First-principles data

| formula | space group | system | theory | remark | result |
|---|---|---|---|---|---|
| Ta-Nb-Mo compound TaNb2Mo3 | P4/mmm, No. 123 | - | DFT (r2SCAN) | - | lattice constant a 3.217 Å; lattice constant c 9.653 Å; density 10.88 g/cm³; mean distance to the nearest neighbour 2.785 Å; shortest distance between two atoms 2.784 Å |
| Ru-Co compound Ru2Co3 | Immm, No. 71 | (110) surface, 8.4 Å film | DFT (PBEsol) | - | surface energy 2.5 J/m² |
| FIrS | P3m1, No. 156 | - | MS2 | doubtful: it includes the strain energy of another functional's geometry | energy of formation -0.7 eV per atom |
| magnesium lead selenide MgPbSe2 | C2/m, No. 12 | (100) surface, 4.0 Å film | HSE12 | - | computed smallest direct gap 3.326 eV |
| Pt-Ag compound Pt4Ag | I4/m, No. 87 | (100) surface, 9.4 Å film | EAM (force field) | - | surface energy 2.2 J/m² |
| Pb3Sn2Se2Te3 | R3m | Cl substituting for Se (next to 6 Pb), 25% Cl | hybrid DFT (HSE06) | - | computed gap between filled and empty levels 0.000 eV |
| titanium iridium germanide Ti6IrGe2 | P-62m, No. 189 | - | PBEsol+DMFT | - | largest lasting moment of a d shell in the paramagnet 0.221 μB; largest instantaneous moment of a d shell 1.663 μB |
| lithium manganese fluoride LiMnF4 | P21/c, No. 14 | (010) surface, 7.0 Å film | hybrid DFT (HSE06) | - | net moment 0.7 μB per atom |